First-principles data

DFT-r2SCAN gives Mo diffusing by the vacancy mechanism in copper (space group Fm-3m) (substituting for Cu, as a complex with a vacant Cu site) a molybdenum Bader net charge in the minimum-energy state of 0.59 e, a Mo magnetic moment in the lowest-energy configuration of 0.57 μ_B, a defect relaxation volume in the ground state of 1.9 Å3 and a shortest Mo-Cu distance in the lowest-energy state of 2.56 angstrom.